DFT results

Formula, Space group, Functional, Result
BiO(HCO2), "Cmme, no. 67", DFT (r2SCAN), formation energy -1.03 eV/atom
Rb4BaBi2, "R3m, no. 160", hybrid DFT (HSE06), calculated band gap 0.65 eV
LaTeI, "Pmmn, no. 59", DFT (r2SCAN), density 4.78 g/cm³; energy above competing phases 37 meV/atom; cohesive energy 4.29 eV/atom
PbBeSiO4, "Cc, no. 9", "r2SCAN, static, by perturbation theory", powder's static d 1.93 pm/V; largest static d for like polarisations 4.13 pm/V
MgHfN2, "R-3m, no. 166", "PBEsol, fully quasi-harmonic", mean linear thermal expansion at 300 K in the full quasi-harmonic approximation by PBEsol 9.4 10⁻⁶/K
MnFe2As, "P4/mmm, no. 123", DFT (r2SCAN), largest atomic moment 3.31 μB; magnetisation 1.96 T; size of the spin polarisation at Fermi level 29 %; lead of parallel spins over the best other order 25 meV per magnetic atom
CaNi5, P6/mmm, DFT (r2SCAN), "spin polarisation of the current 21 %; lowest plasma frequency of any direction 4.14 eV; highest plasma frequency of any direction 4.56 eV; resistivity times mean free path 11.0 10⁻¹⁶ Ω m²; resistivity times mean free path, along the best axis 9.7 10⁻¹⁶ Ω m²; resistivity times mean free path, along the worst axis 11.9 10⁻¹⁶ Ω m²"
Sr3MgGe2O8, "C2/c, no. 15", DFT (r2SCAN), calculated least direct gap 4.62 eV